First-principles data

| formula | theory | remark | result |
|---|---|---|---|
| amorphous Al<sub>0.59</sub>Si<sub>0.22</sub>Zr<sub>0.19</sub>O<sub>1.7</sub> | r2SCAN with HSE06's shift | a learned potential made the glass | calculated Tauc gap 5.62 eV; refractive index at 633 nm 1.727 |
| amorphous Zn<sub>0.5</sub>Ge<sub>0.3</sub>In<sub>0.2</sub>O<sub>1.4</sub> | r2SCAN+rVV10 | a learned potential made the glass | density 5.347 g/cm³; Young's modulus 84.8 GPa; mean coordination of the cations 4.51; mean bond length 1.968 Å; formation energy -1.68 eV/atom |
| amorphous Sn60Ga35In5 oxide | r2SCAN with HSE06's shift | a learned potential made the glass | refractive index at 633 nm 2.048 |
| amorphous Ta<sub>0.68</sub>Zr<sub>0.22</sub>Sc<sub>0.1</sub>O<sub>2.29</sub> | DFT-r2SCAN | a learned potential made the glass | static dielectric constant 20.6 |
| amorphous Ge<sub>0.1</sub>Te<sub>0.77</sub>Se<sub>0.13</sub> | r2SCAN with HSE06's shift | a learned potential made the glass | refractive index at 1550 nm 4.298 |
| amorphous Hf<sub>0.58</sub>La<sub>0.23</sub>Ta<sub>0.19</sub>O<sub>1.98</sub> | DFT-r2SCAN | a learned potential made the glass | static dielectric constant 20.6 |
| amorphous Ta<sub>0.66</sub>Si<sub>0.26</sub>Nb<sub>0.08</sub>O<sub>2.37</sub> | DFT-r2SCAN | a learned potential made the glass | static dielectric constant 13.2 |
| amorphous Si<sub>0.77</sub>Mg<sub>0.14</sub>Sr<sub>0.09</sub>O<sub>1.77</sub> | r2SCAN with HSE06's shift | a learned potential made the glass | calculated Tauc gap 6.49 eV; refractive index at 633 nm 1.537 |